Relaxed structures from a DFT study of these cases:
- an O vacancy with added H near the interface of amorphous ZrO2 on amorphous SiO2
- an O vacancy near the interface of amorphous ZrO2 on amorphous SiO2

They can include metastable forms and reference structures, such as a clean host or a free molecule. Learned potentials proposed many of the starting structures, and made any amorphous part.

A periodic cell (HO149Si35Zr40, charge +3), relaxed in HSE06:
225
Lattice="11 0 0 0 11 0 0 0 24.5741" pbc="T T T"
Si 7.986 2.359 0.199
O 7.036 3.714 0.19
Zr 3.269 10.737 0.246
O 0.67 8.671 0.395
O 1.203 3.263 0.534
Zr 4.333 7.561 0.917
O 7.042 1.239 0.965
O 9.297 2.806 1.07
Zr 10.686 4.674 1.079
O 8.816 5.795 1.172
O 6.24 8.027 1.228
Zr 10.783 10.282 1.243
O 1.58 0.234 1.316
O 8.997 8.678 1.395
Zr 7.263 10.038 1.504
O 3.997 0.819 1.874
O 9.079 0.117 2.043
Zr 2.277 2.118 2.041
O 3.364 9.193 1.987
O 0.616 5.937 2.34
O 4.197 3.287 2.485
O 3.44 6.617 2.52
Zr 5.684 1.903 2.665
Zr 7.834 4.926 2.693
O 0.227 9.039 2.942
O 0.238 1.698 2.996
O 7.4 2.963 3.02
O 5.859 10.755 2.978
Zr 9.276 1.898 3.119
O 9.759 4.193 3.149
Zr 1.725 7.644 3.296
O 1.776 3.637 3.414
Zr 9.373 8.242 3.44
O 7.584 9.139 3.356
O 5.924 5.342 3.48
Zr 3.754 10.437 3.548
Zr 3.861 4.943 3.68
O 2.585 1.024 3.888
O 8.232 6.498 3.944
Zr 0.304 5.034 4.334
O 8.268 0.589 4.48
O 10.938 7.133 4.543
O 5.398 1.632 4.643
O 2.826 8.729 4.598
O 2.172 5.975 4.702
Zr 1.135 2.055 4.929
Zr 6.756 10.114 4.905
O 9.929 2.402 5.262
Zr 6.601 6.215 5.315
O 4.721 10.182 5.324
O 9.223 8.959 5.394
O 0.273 0.209 5.523
O 3.823 3.797 5.467
O 4.529 6.266 5.548
O 6.191 8.205 5.547
O 7.297 4.386 5.774
O 1.183 3.882 5.862
O 10.015 5.29 5.942
Zr 9.307 0.466 6.196
Zr 4.231 8.292 6.205
Zr 4.412 2.01 6.285
Zr 9.996 7.374 6.385
O 2.424 1.373 6.471
Zr 8.89 3.716 6.572
Zr 2.705 5.093 6.659
O 7.432 10.668 6.788
O 8.064 6.807 6.984
Zr 1.326 10.69 7.136
O 0.405 8.544 7.207
O 8.502 1.872 7.444
O 2.787 9.372 7.445
O 5.872 2.78 7.622
O 4.852 0.546 7.74
O 3.338 6.832 7.734
O 0.986 5.885 7.778
O 10.513 0 7.979
O 5.115 8.766 8.118
O 3.36 3.739 8.2
Zr 6.846 0.88 8.323
O 0.617 3.173 8.435
O 5.763 5.737 8.364
O 8.973 4.454 8.506
Zr 1.638 7.708 8.6
Zr 7.812 6.197 8.85
O 2.237 0.454 8.952
Zr 3.944 10.262 9.102
Zr 5.276 3.843 9.166
Zr 10.942 4.813 9.262
O 9.784 6.788 9.275
Zr 2.118 2.434 9.436
Zr 4.867 7.319 9.452
O 8.283 10.81 9.541
O 7.043 7.814 9.752
O 3.148 8.41 9.831
O 0.449 9.053 9.886
Zr 10.283 10.722 9.932
O 5.852 10.828 9.944
O 6.772 2.352 10.035
O 4.139 2.476 10.332
O 1.082 6.41 10.343
O 6.804 4.918 10.447
O 0.221 1.381 10.553
O 3.924 5.596 10.726
O 1.429 3.907 10.815
Zr 7.285 9.512 10.864
O 9.852 3.995 10.981
Zr 10.425 7.63 11.014
Zr 7.915 3.546 11.193
O 5.205 8.47 11.253
O 9.309 9.325 11.27
O 3.837 10.684 11.313
Zr 5.308 1.292 11.52
H 4.545 5.575 11.467
O 8.897 6.539 11.882
Zr 1.981 5.544 12.05
Zr 0.075 2.679 12.081
O 7.142 0.189 12.2
Si 4.205 9.359 12.188
O 9.232 1.869 12.559
O 1.804 1.993 12.638
O 6.842 2.61 12.689
O 0.616 7.028 12.703
O 7.272 8.252 12.98
O 2.947 8.698 12.963
Si 7.808 1.339 13.144
O 4.328 1.525 13.174
Si 8.36 7.057 13.295
O 0.752 4.329 13.411
O 3.318 5.958 13.428
O 5.205 9.784 13.43
Si 2.819 1.423 13.725
O 2.253 10.943 14.016
O 9.569 7.784 14.1
O 7.697 5.893 14.195
Si 0.137 7.442 14.236
Si 6.189 8.725 14.156
Si 2.373 9.397 14.342
O 5.369 7.383 14.491
O 7.791 0.931 14.674
O 9.54 4.217 14.744
Si 4.32 6.144 14.693
O 0.927 8.758 14.654
Si 0.123 4.601 14.922
O 5.043 4.705 14.857
O 2.724 2.244 15.101
O 0.381 6.178 15.189
O 7.125 9.434 15.266
Si 8.25 4.957 15.421
O 3.295 9.19 15.635
Si 7.798 10.814 15.854
O 7.158 3.914 15.981
O 3.594 6.434 16.108
O 0.619 3.792 16.194
Si 5.545 3.921 16.199
O 4.965 2.426 16.38
O 9.31 10.779 16.428
Si 3.42 1.97 16.538
O 8.76 5.897 16.618
O 3.237 0.44 16.953
O 6.9 0.245 17.106
O 0.362 1.307 17.078
Si 3.444 9.866 17.102
Si 0.94 2.796 17.439
O 4.968 4.707 17.497
Si 4.333 6.201 17.543
O 2.544 2.807 17.606
O 4.928 9.658 17.62
Si 10.054 0.541 17.67
O 5.638 7.131 17.716
Si 8.963 5.774 18.221
O 2.502 9.125 18.17
Si 6.245 10.299 18.233
O 9.174 1.692 18.422
O 10.34 6.495 18.626
O 7.152 9.021 18.649
O 8.853 4.238 18.658
O 3.282 6.591 18.694
O 0.249 3.248 18.826
O 10.377 10.459 18.816
Si 6.603 7.523 18.948
O 7.825 6.524 19.027
Si 9.694 3.006 19.235
Si 2.664 7.975 19.305
O 5.978 0.182 19.54
O 1.227 7.696 19.886
Si 10.724 7.208 20.023
Si 9.85 10.122 20.313
O 5.894 7.339 20.378
O 9.844 8.513 20.428
O 3.592 8.471 20.55
O 8.375 10.702 20.627
Si 6.941 0.419 20.805
O 9.517 2.873 20.845
O 7.09 2.006 20.999
O 10.578 6.107 21.213
Si 4.674 7.596 21.386
O 10.86 10.848 21.358
Si 8.222 2.804 21.816
O 3.954 6.239 21.894
O 6.19 10.839 22.107
O 7.698 4.269 22.238
O 5.325 8.413 22.648
O 1.104 7.511 22.699
Si 0.415 0.327 22.782
O 0.998 1.853 22.755
Si 10.763 6.553 22.756
O 2.578 4.085 22.955
O 5.156 4.179 22.987
Si 3.841 5.125 23.077
O 1.713 10.284 23.12
O 8.432 2.028 23.248
O 9.48 7.399 23.222
Si 6.071 9.727 23.233
Si 6.641 4.605 23.42
Si 1.955 2.784 23.687
Si 1.579 8.678 23.666
O 10.928 5.361 23.841
O 6.736 6.141 23.821
O 10.425 0.068 24.007
O 7.49 9.392 23.96
O 3.135 8.637 24.128
O 3.056 1.783 24.354
O 3.853 5.928 24.479
Zr 8.079 7.416 24.534
O 5.247 10.289 24.527

A periodic cell (HO149Si35Zr40, charge +2, net moment 1 μB), relaxed in HSE06:
225
Lattice="11 0 0 0 11 0 0 0 24.5741" pbc="T T T"
Zr 8.016 7.37 0.03
Si 7.955 2.313 0.212
O 6.992 3.646 0.187
Zr 3.254 10.72 0.245
O 0.661 8.649 0.443
O 1.151 3.257 0.539
Zr 4.292 7.544 0.909
O 7.017 1.189 0.973
O 9.276 2.759 1.07
Zr 10.604 4.642 1.108
O 6.197 8.025 1.228
O 1.554 0.213 1.305
O 8.725 5.745 1.256
Zr 10.762 10.27 1.28
O 8.958 8.633 1.434
Zr 7.237 10.028 1.524
O 3.966 0.817 1.868
O 3.389 9.217 1.94
O 9.043 0.08 2.049
Zr 2.231 2.098 2.037
O 0.542 5.916 2.354
O 4.14 3.283 2.497
O 3.375 6.625 2.502
Zr 5.63 1.889 2.694
Zr 7.789 4.904 2.844
O 0.19 1.614 2.976
O 7.355 2.921 2.991
O 0.176 9.032 2.977
O 5.821 10.748 2.994
Zr 9.24 1.865 3.117
O 9.732 4.145 3.179
Zr 1.647 7.612 3.303
O 1.675 3.592 3.409
O 7.549 9.141 3.38
O 5.861 5.375 3.477
Zr 9.322 8.232 3.491
Zr 3.719 10.422 3.547
Zr 3.833 4.953 3.674
O 2.533 0.999 3.866
O 8.202 6.525 4.019
Zr 0.279 5.003 4.351
O 8.227 0.555 4.479
O 2.774 8.72 4.543
O 10.893 7.115 4.589
O 5.32 1.626 4.664
O 2.134 5.96 4.684
Zr 1.095 2.014 4.926
Zr 6.699 10.086 4.936
O 9.922 2.374 5.224
O 4.676 10.142 5.323
O 3.759 3.795 5.411
O 7.379 4.312 5.435
Zr 6.557 6.19 5.392
O 6.146 8.158 5.471
O 9.171 8.936 5.459
O 0.248 0.175 5.566
O 4.493 6.209 5.585
O 1.146 3.842 5.873
O 10.01 5.254 5.98
Zr 9.272 0.383 6.169
Zr 4.162 8.237 6.171
Zr 4.351 2.072 6.322
Zr 9.938 7.323 6.447
O 2.388 1.345 6.458
Zr 8.851 3.681 6.473
Zr 2.656 5.054 6.681
O 7.419 10.586 6.827
O 7.985 6.614 7.002
O 8.384 1.857 7.245
O 0.313 8.554 7.247
Zr 1.313 10.713 7.208
O 2.735 9.351 7.412
O 5.886 2.84 7.576
O 3.249 6.806 7.728
O 4.806 0.616 7.76
O 0.915 5.901 7.76
O 10.449 0.044 8.026
O 5.066 8.672 7.952
O 3.314 3.67 8.098
Zr 6.796 0.93 8.277
O 5.69 5.682 8.376
O 0.578 3.174 8.53
O 8.933 4.226 8.548
Zr 1.6 7.732 8.589
Zr 7.683 6.049 8.943
O 2.19 0.435 9.012
Zr 4.078 10.139 9.026
Zr 5.18 3.801 9.184
O 9.697 6.75 9.208
Zr 10.925 4.845 9.278
Zr 4.781 7.318 9.473
Zr 2.021 2.361 9.575
O 6.219 10.454 9.609
O 8.606 1.119 9.693
O 6.907 7.634 9.842
O 3.084 8.416 9.826
O 0.386 9.14 9.922
Zr 10.269 10.94 9.974
O 6.289 2.17 10.06
O 6.936 4.559 10.232
O 1.006 6.445 10.325
O 3.899 2.636 10.374
Zr 8.238 3.02 10.372
O 0.343 1.465 10.804
O 3.863 5.613 10.794
Zr 10.323 7.714 10.894
O 9.05 9.448 10.886
O 1.385 3.913 11.001
O 9.815 4.147 10.962
Zr 6.997 9.327 11.017
O 4.117 10.631 11.31
H 4.472 5.64 11.545
O 5.109 8.257 11.513
Zr 4.974 1.52 11.729
O 8.804 6.748 11.851
O 6.959 0.15 12.117
Zr 1.95 5.63 12.062
Zr 10.884 2.871 12.245
O 8.832 2.119 12.316
Si 4.203 9.33 12.307
O 0.512 7.108 12.667
O 3.347 1.886 12.792
O 6.299 2.384 12.956
O 2.855 8.779 13
Si 7.547 1.353 13.052
O 7.193 8.27 13.103
Si 8.309 7.081 13.323
O 0.803 4.438 13.467
O 3.275 6.034 13.49
O 0.738 1.807 13.601
O 5.136 9.787 13.599
Si 2.283 1.519 13.938
O 9.494 7.821 14.146
O 7.713 5.862 14.188
Si 0.065 7.492 14.212
O 2.315 10.954 14.192
Si 6.143 8.729 14.307
Si 2.303 9.402 14.419
O 7.9 0.847 14.535
O 5.343 7.38 14.655
O 0.83 8.814 14.659
O 9.594 4.193 14.755
Si 4.269 6.142 14.763
O 4.997 4.701 14.905
Si 0.155 4.662 14.983
O 0.34 6.254 15.197
O 2.704 2.322 15.252
Si 8.264 4.913 15.396
O 7.14 9.438 15.359
O 3.183 9.121 15.725
Si 7.866 10.848 15.81
O 7.156 3.881 15.952
Si 5.548 3.92 16.225
O 3.526 6.379 16.184
O 0.667 3.917 16.291
O 9.372 10.826 16.408
O 4.957 2.432 16.471
O 8.765 5.839 16.612
Si 3.411 1.984 16.658
O 3.178 0.445 17.027
O 6.99 0.327 17.072
O 0.378 1.391 17.109
Si 3.447 9.871 17.136
Si 0.953 2.871 17.509
O 5.036 4.738 17.538
O 4.993 9.751 17.459
Si 4.304 6.189 17.601
Si 10.08 0.587 17.668
O 2.553 2.833 17.74
O 5.537 7.212 17.765
Si 8.928 5.769 18.221
Si 6.284 10.359 18.154
O 2.609 9.123 18.279
O 9.178 1.717 18.427
O 10.299 6.49 18.643
O 7.144 9.058 18.608
O 8.802 4.25 18.712
O 3.26 6.537 18.776
O 10.405 10.493 18.808
O 0.221 3.303 18.883
Si 6.572 7.578 18.945
O 7.767 6.546 18.965
Si 9.666 3.023 19.267
Si 2.667 7.938 19.38
O 5.973 0.21 19.477
O 1.199 7.686 19.895
Si 10.692 7.208 20.036
Si 9.847 10.138 20.292
O 5.911 7.406 20.402
O 9.821 8.529 20.403
O 3.566 8.425 20.645
O 8.368 10.721 20.568
Si 6.918 0.394 20.768
O 9.473 2.851 20.869
O 7.04 1.973 21.026
O 10.516 6.121 21.233
Si 4.688 7.561 21.433
O 10.831 10.845 21.369
Si 8.177 2.77 21.838
O 3.987 6.176 21.888
O 6.179 10.725 22.031
O 7.646 4.235 22.251
O 1.029 7.5 22.731
O 5.324 8.343 22.719
Si 0.372 0.304 22.806
O 0.946 1.834 22.774
Si 10.681 6.549 22.788
O 2.528 4.067 22.948
O 5.109 4.119 23.02
Si 3.809 5.084 23.086
O 1.669 10.261 23.133
Si 6.069 9.693 23.234
O 8.404 1.985 23.257
O 9.398 7.389 23.253
Si 6.596 4.555 23.447
Si 1.904 2.773 23.698
Si 1.538 8.66 23.692
O 10.834 5.346 23.865
O 6.69 6.088 23.856
O 10.383 0.026 24.026
O 7.473 9.373 23.987
O 3.103 8.613 24.112
O 3.011 1.78 24.361
O 3.798 5.904 24.474
O 5.219 10.316 24.474

A periodic cell (HO149Si35Zr40, net moment 1 μB), relaxed in HSE06:
225
Lattice="11 0 0 0 11 0 0 0 24.5741" pbc="T T T"
O 7.033 3.669 0.081
Zr 8.029 7.367 0.121
Si 8.016 2.372 0.2
Zr 3.269 10.747 0.306
O 0.745 8.673 0.464
O 1.202 3.302 0.586
O 7.081 1.239 0.953
Zr 4.314 7.575 0.966
O 9.313 2.818 1.09
Zr 10.606 4.673 1.181
O 6.222 8.013 1.234
O 1.554 0.273 1.329
Zr 10.788 10.284 1.262
O 9.023 8.731 1.41
O 8.705 5.861 1.482
Zr 7.292 10.095 1.52
O 3.97 0.856 1.925
O 9.112 0.149 2.046
O 3.387 9.26 1.961
Zr 2.275 2.15 2.117
O 0.644 5.9 2.333
O 4.265 3.333 2.483
O 3.429 6.676 2.549
Zr 5.701 1.926 2.744
O 0.259 1.784 3.012
O 7.404 3.007 3.009
O 0.221 9.093 2.975
O 5.847 10.782 2.963
Zr 9.288 1.942 3.146
O 9.805 4.171 3.238
Zr 7.87 4.994 3.174
Zr 1.669 7.637 3.347
O 7.545 9.125 3.329
O 1.92 3.7 3.451
Zr 9.361 8.289 3.46
Zr 3.694 10.477 3.585
Zr 3.888 4.964 3.688
O 5.929 5.462 3.659
O 2.543 1.042 3.97
O 8.307 6.65 4.334
O 8.188 0.597 4.402
Zr 0.448 4.963 4.379
O 10.895 7.128 4.494
O 2.725 8.804 4.604
O 5.358 1.677 4.687
O 2.224 6.033 4.731
Zr 6.708 10.11 4.887
Zr 1.096 2.12 5.015
O 9.903 2.335 5.27
O 4.707 10.178 5.284
O 3.99 3.929 5.448
O 9.247 9.072 5.367
O 7.573 4.411 5.482
O 6.195 8.21 5.564
O 0.268 0.23 5.665
Zr 6.532 6.233 5.654
O 4.501 6.364 5.701
O 1.381 3.917 5.977
Zr 9.207 0.422 6.133
O 10.184 5.279 6.101
Zr 9.84 7.294 6.292
Zr 4.179 8.392 6.266
Zr 4.473 2.182 6.413
Zr 8.997 3.676 6.611
O 2.476 1.611 6.715
Zr 2.812 5.194 6.69
O 7.308 10.684 6.768
O 8.05 6.716 7.12
O 0.461 8.12 7.202
Zr 0.895 10.175 7.178
O 8.399 1.857 7.288
O 2.795 9.63 7.486
O 4.884 0.544 7.665
O 5.952 2.842 7.725
O 3.268 6.997 7.695
O 9.901 10.396 7.821
O 3.468 3.694 8.063
O 1.262 5.586 8.138
O 5.109 8.756 8.058
O 0.104 3.026 8.224
Zr 6.799 0.935 8.317
O 5.818 5.727 8.268
Zr 1.905 2.243 8.579
O 8.865 4.27 8.572
O 1.038 0.398 8.761
Zr 1.653 7.502 8.852
Zr 7.81 6.037 9.049
Zr 4.011 10.333 9.083
Zr 5.169 3.98 9.329
Zr 10.87 4.65 9.341
O 9.819 6.527 9.388
Zr 4.883 7.324 9.459
O 3.396 1.324 9.688
O 6.071 10.47 9.749
O 8.414 1.101 9.771
O 3.188 8.468 9.833
O 0.415 8.963 9.776
Zr 10.188 10.78 9.802
O 6.925 7.602 9.909
O 3.918 5.631 10.216
O 5.924 2.264 10.286
O 6.943 4.597 10.298
O 1.477 3.628 10.483
O 1.131 6.334 10.624
Zr 8.037 2.89 10.708
O 9.074 9.299 10.779
O 9.878 3.736 11.023
O 10.913 0.991 11.144
Zr 10.402 7.681 11.052
Zr 7.063 9.357 11.114
H 3.981 3.595 11.16
O 5.125 8.324 11.448
O 3.891 10.579 11.453
Zr 4.255 1.615 11.56
Zr 2.52 5.163 11.615
Zr 0.307 2.655 12.035
O 8.937 6.656 12.044
O 7.325 10.858 12.335
Si 4.188 9.278 12.373
O 2.462 1.997 12.52
O 7.939 2.384 12.579
O 0.372 7.79 12.742
O 5.494 1.594 13.071
Si 7.054 1.176 13.213
O 0.988 4.397 13.184
O 3.49 5.872 13.199
O 7.247 8.204 13.154
O 2.927 8.667 13.179
Si 8.378 7.051 13.479
O 5.194 9.727 13.596
O 0.366 1.881 13.886
Si 1.906 1.46 13.985
O 2.077 10.886 14.083
O 7.703 5.854 14.321
Si 0.052 7.613 14.302
Si 6.163 8.665 14.321
O 9.447 7.797 14.449
O 9.645 4.184 14.498
Si 2.307 9.373 14.517
Si 0.234 4.605 14.645
Si 4.327 6.035 14.568
O 5.359 7.304 14.599
O 7.474 0.901 14.747
O 5.067 4.606 14.8
O 0.428 6.182 14.917
O 2.797 2.175 15.099
O 0.931 8.733 15.05
Si 8.385 4.788 15.34
O 7.049 9.38 15.471
O 3.348 9.31 15.746
O 7.218 3.817 15.937
O 3.486 6.291 15.947
Si 7.675 10.839 15.926
O 0.704 3.885 16.011
Si 5.602 3.905 16.165
O 9.219 10.895 16.439
O 4.944 2.451 16.472
Si 3.394 2.003 16.586
O 9.064 5.527 16.6
O 0.301 1.441 17.031
O 3.094 0.517 17.107
O 6.846 0.267 17.235
Si 3.354 9.943 17.228
Si 0.892 2.949 17.31
O 5.069 4.814 17.413
Si 4.216 6.203 17.399
Si 10.013 0.654 17.64
O 2.494 2.925 17.567
O 5.343 7.334 17.654
O 4.782 9.83 17.886
Si 8.924 5.729 18.185
O 2.376 9.09 18.185
O 9.155 1.798 18.431
Si 6.175 10.374 18.379
O 3.111 6.496 18.542
O 7.624 6.551 18.518
O 0.163 3.458 18.669
O 10.2 6.544 18.713
Si 6.437 7.531 18.826
O 7.013 9.042 18.757
O 10.388 10.576 18.788
O 8.72 4.321 18.93
Si 2.6 7.881 19.249
Si 9.689 3.093 19.257
O 5.985 0.274 19.684
O 1.213 7.579 19.94
Si 10.671 7.226 20.089
O 5.878 7.146 20.295
Si 9.907 10.211 20.296
O 3.62 8.373 20.421
O 9.888 8.605 20.427
O 8.431 10.769 20.623
Si 7.019 0.498 20.886
O 9.659 2.87 20.873
O 7.202 2.082 21.024
O 10.452 6.172 21.304
Si 4.699 7.559 21.321
O 10.934 10.914 21.338
Si 8.355 2.848 21.845
O 3.931 6.274 21.931
O 7.797 4.313 22.216
O 6.328 10.94 22.219
O 5.378 8.493 22.476
Si 0.445 0.332 22.805
O 1.016 1.864 22.818
O 1.044 7.51 22.76
O 5.195 4.216 22.888
Si 10.664 6.6 22.856
O 2.6 4.099 23.004
Si 3.873 5.135 23.099
O 1.731 10.274 23.139
Si 6.096 9.736 23.235
O 8.555 2.056 23.26
O 9.424 7.483 23.339
Si 6.683 4.608 23.364
Si 1.6 8.668 23.702
Si 1.964 2.807 23.76
O 6.777 6.139 23.777
O 10.781 5.383 23.918
O 10.427 0.018 23.987
O 7.469 9.357 24.015
O 3.167 8.605 24.105
O 3.072 1.805 24.396
O 3.924 5.91 24.51
O 5.216 10.288 24.489

A periodic cell (O150Si35Zr40), relaxed in r2SCAN:
225
Lattice="11 0 0 0 11 0 0 0 24.5741" pbc="T T T"
Si 7.995 2.327 0.195
O 7.049 3.685 0.158
Zr 3.242 10.736 0.264
O 0.649 8.667 0.395
O 1.262 3.236 0.54
O 7.023 1.212 0.936
Zr 4.329 7.581 0.904
O 9.32 2.741 1.048
Zr 10.683 4.656 1.074
O 8.81 5.755 1.129
O 6.262 8.014 1.232
O 1.539 0.276 1.322
Zr 10.746 10.283 1.261
O 8.997 8.68 1.423
Zr 7.255 10.022 1.532
O 3.912 0.852 1.922
O 3.397 9.232 1.937
O 9.061 0.135 2.072
Zr 2.239 2.153 2.131
O 0.588 5.997 2.218
O 4.223 3.319 2.463
O 3.472 6.637 2.493
Zr 5.684 1.901 2.623
Zr 7.888 4.967 2.747
O 7.395 2.982 2.967
O 0.245 9.15 2.989
O 5.796 10.731 2.95
O 0.256 1.703 3.055
O 9.77 4.177 3.143
Zr 9.27 1.939 3.177
Zr 1.696 7.597 3.298
O 1.774 3.708 3.4
O 7.575 9.192 3.409
O 5.983 5.413 3.501
Zr 9.42 8.375 3.58
Zr 3.685 10.433 3.599
Zr 3.969 4.974 3.691
O 8.299 6.562 3.973
O 2.696 1.144 4.159
Zr 0.401 5.1 4.272
O 8.285 0.606 4.505
O 5.568 1.635 4.608
O 10.949 7.193 4.573
O 2.855 8.781 4.604
O 2.315 6.048 4.706
Zr 6.704 10.252 4.911
Zr 1.038 2.156 5.027
O 9.806 2.436 5.387
O 3.815 3.766 5.379
Zr 6.691 6.319 5.367
O 4.664 10.352 5.402
O 9.232 9.009 5.542
O 0.207 0.261 5.601
O 4.668 6.28 5.633
O 6.209 8.33 5.568
O 7.297 4.451 5.823
O 1.211 3.896 5.945
O 10.01 5.28 5.955
Zr 4.305 1.906 6.117
Zr 9.233 0.556 6.32
Zr 4.251 8.348 6.293
Zr 10.069 7.341 6.456
Zr 2.69 5.202 6.573
Zr 8.88 3.823 6.707
O 2.237 1.507 6.798
O 7.305 10.846 6.828
O 8.12 6.823 7.133
Zr 1.216 10.582 7.19
O 0.483 8.518 7.284
O 5.654 2.784 7.471
O 2.817 9.446 7.478
O 8.5 1.972 7.697
O 3.388 6.883 7.715
O 4.597 0.612 7.775
O 1.031 5.851 7.776
O 10.329 10.809 8.008
O 3.278 3.812 8.059
O 5.117 8.779 8.136
Zr 6.611 1.041 8.35
O 0.284 3.04 8.435
Zr 1.696 7.631 8.708
O 8.913 4.407 8.764
O 6.104 5.595 8.838
Zr 2.088 2.345 8.88
O 1.875 0.308 9.114
Zr 5.066 3.865 9.139
Zr 8.024 6.353 9.077
O 10.031 6.799 9.247
Zr 3.925 10.301 9.199
Zr 0.054 4.794 9.359
Zr 4.929 7.345 9.587
O 8.316 0.388 9.821
O 6.687 2.728 9.809
O 6.999 7.866 9.84
O 5.902 10.729 9.753
O 3.183 8.447 9.885
Zr 10.331 10.611 9.983
O 3.895 2.272 10.051
O 0.589 8.956 10.092
O 3.933 5.66 10.25
Zr 8.671 2.52 10.265
O 1.225 6.304 10.348
O 1.583 3.694 10.678
O 10.553 1.395 10.803
Zr 7.231 9.681 10.904
O 9.99 3.96 11.021
O 9.255 9.185 10.972
Zr 10.59 7.533 11.155
O 5.162 8.627 11.348
O 3.885 10.876 11.436
O 8.72 6.455 11.531
Zr 2.657 5.398 11.842
Zr 3.972 1.969 12.042
O 4.362 4.097 12.104
O 8.2 2.294 12.201
Zr 0.247 2.806 12.159
Si 4.227 9.556 12.318
O 7.398 10.827 12.459
O 1.983 1.478 12.578
O 0.89 6.78 12.655
O 7.283 8.186 12.915
O 5.686 1.752 12.959
O 3.279 3.7 13.019
Si 8.351 6.953 13.024
O 2.847 9.056 13.01
Si 7.24 1.306 13.079
O 3.527 6.453 13.33
O 0.771 4.242 13.519
O 9.775 7.679 13.492
O 5.227 9.829 13.587
O 10.943 1.834 13.944
Si 1.384 1.159 14.087
O 7.844 5.876 14.103
Si 0.224 7.115 14.093
Si 6.347 8.804 14.148
O 1.194 10.599 14.322
Si 2.139 9.315 14.444
O 7.658 1.157 14.653
Si 4.409 6.386 14.663
O 5.593 7.505 14.716
O 9.396 3.96 14.847
O 5.005 4.886 14.783
Si 10.969 4.365 14.924
O 1.099 8.183 14.871
O 2.507 1.739 15.097
O 10.974 5.972 15.164
O 7.353 9.538 15.174
Si 8.2 4.906 15.377
O 3.221 9.488 15.609
Si 7.838 10.994 15.752
O 7.028 3.944 15.929
O 4.806 2.485 16.053
Si 5.418 3.981 16.055
O 3.628 6.621 16.087
O 0.532 3.735 16.281
O 9.354 10.96 16.335
Si 3.364 1.896 16.467
O 8.633 5.864 16.614
O 6.944 0.25 17.081
Si 3.515 9.912 17.13
O 3.44 0.504 17.246
O 0.471 1.245 17.201
O 4.812 4.674 17.401
Si 0.965 2.78 17.497
O 2.572 2.854 17.505
Si 4.314 6.217 17.507
O 5.025 9.542 17.49
Si 10.076 0.545 17.661
O 5.683 7.023 17.775
Si 8.96 5.757 18.191
O 2.576 9.143 18.185
Si 6.307 10.235 18.152
O 9.225 1.692 18.452
O 10.338 6.509 18.568
O 7.219 8.962 18.596
O 8.927 4.222 18.651
O 3.276 6.59 18.686
O 10.304 10.389 18.766
O 0.322 3.213 18.919
Si 6.648 7.484 18.972
O 7.861 6.47 19.101
Si 9.745 2.998 19.271
Si 2.678 7.975 19.306
O 5.979 0.082 19.486
O 1.217 7.718 19.848
Si 10.72 7.196 19.986
Si 9.829 10.095 20.292
O 5.929 7.39 20.409
O 9.833 8.487 20.429
O 3.592 8.456 20.569
O 8.351 10.655 20.624
Si 6.911 0.366 20.77
O 7.077 1.959 20.948
O 9.513 2.852 20.87
O 10.589 6.084 21.168
O 10.838 10.859 21.317
Si 4.684 7.588 21.407
Si 8.19 2.762 21.804
O 3.968 6.209 21.867
O 6.147 10.803 22.074
O 7.663 4.235 22.199
Si 10.756 6.51 22.73
O 1.085 7.496 22.682
O 5.31 8.389 22.687
Si 0.374 0.318 22.771
O 0.959 1.848 22.757
O 2.573 4.062 22.925
O 5.148 4.162 22.991
Si 3.831 5.108 23.072
O 1.665 10.27 23.096
O 8.399 1.98 23.225
O 9.473 7.361 23.2
Si 6.067 9.72 23.244
Si 6.641 4.592 23.414
Si 1.973 2.748 23.676
Si 1.55 8.668 23.66
O 10.934 5.292 23.773
O 6.739 6.134 23.794
O 7.497 9.392 23.941
O 10.371 0.049 23.982
O 3.112 8.631 24.091
O 3.103 1.726 24.234
O 3.825 5.926 24.458
O 5.237 10.286 24.528
Zr 8.095 7.404 24.568
